CaF2 (Fm-3m, cubic), Y dopant on a Ca site neighboring a La dopant on a Ca site; HSE06 (remark: the host may rearrange around La_Ca–Y_Ca(0)); defect magnetic moment μ in the q = 0 state 0 Bohr magnetons
ZnO, P dopant on an O site; HSE06; (0/1-) acceptor level above the valence band 1.74 eV; (0/1-) acceptor level below the conduction band 0.79 eV [lab value: ZnO (P63mc): defect level above the valence band = 123 meV (for P, acceptor, photoluminescence), defect level above the valence band = 127 meV (for P, acceptor, photoluminescence)]